formula; symmetry; system; method; computed band gap [eV]; experiment
MoS2; -; ultrathin sheet, biaxially strained in plane by +2.4%; non-SCC DFTB+LJ (tight binding); 0.75; -
ordered Ge0.75Si0.25O2; No. 12; -; HSE03; 3.53; -
Ni5AuSn2; Amm2; -1.5% uniaxial strain along [010]; PBE; 0.00; -
SiO2; No. 15; -; r²SCAN+D3(BJ); 6.15; SiO2 (hexagonal, P3121): band gap = 8.9 eV (direct)
GeGa2Te4; No. 166; -; rev-vdW-DF2; 0.00; -
ordered GaSe0.25S0.75; No. 156; (0001) biaxial strain, ε = -1.6%; GW (G0W0@PBE); 2.35; -
MoReS3Se; No. 156; +3.6% biaxial strain in (0001), no Poisson relaxation; PBE+D3(BJ); 0.00; -
Cd2SnMgO4; No. 99; at 7.5 GPa; WC; 0.32; -
Hf4Co7Ge6; No. 229; +1.5% biaxial strain in (110), no Poisson relaxation; PBE; 0.00; -
SrCaHf2O6; No. 121; -; PBE; 4.19; -
ordered Ga0.5Al0.5N; No. 166; at 12 GPa; GW (G0W0@PBE); 4.11; -
SnVGe2; No. 25; in the unit cell of SnSiGe2; PBEsol; 0.00; -
PtNi2Sn; No. 225; -; revPBE; 0.00; -
CdCrSeTe; No. 160; -; PBE; 0.00; -
Sn4S7Se; R3m; +1.5% uniaxial strain along [1-100], other dimensions held; PBE0@PBE; 2.44; -
thortveitite-type In2Si2O7; -; at 6 GPa; HSE06@PBE; 4.87; -